Formula  Symmetry  Functional  Density of states within about 0.4 eV of the Fermi level [states/eV per atom]  Shear modulus (Hill average) [GPa]  Young's modulus (Hill average) [GPa]  Highest zone-centre vibration of the computed cell [cm⁻¹]  Poisson's ratio (Hill average)  Longitudinal speed of sound in a polycrystal [km/s]
monoclinic Pb6Se5  C2/m  GGA-PBEsol  0.236  16.77  43.93  144.2  0.309  2.685